DFT results

## O_i at the asymmetric Σ27 GB of fcc Ir, (1 -4 1)/(-11 -4 5), θ = 35.4°, site ranked 112 of 123 from the most stable by a learned potential, 1.06 solute atoms per nm²
DFT-r2SCAN results
remark: not checked against measurements
solute energy relative to that at its most favourable site in bulk Ir (negative values indicate a segregation tendency): 0.27 eV

## SiH2(NHtBu)2 adsorbed on bare Ta(110), coverage 0.81 per nm², intact
r2SCAN+rVV10 results
remark: at best metastable, as a reacted form is lower in r2SCAN+rVV10
adsorbate net charge from Bader analysis: -0.96 e
ΔWF on adsorption: -1.57 eV